Calculated properties

Ta4MoSe10 (Cm), neutral Se vacancy (site 1 of 10), 45-atom cell, from the pure elements by rVV10 (remark: doubtful: it relaxed to a cell whose proportions differ from the given one's by over 8%) -> E_f 2.4 eV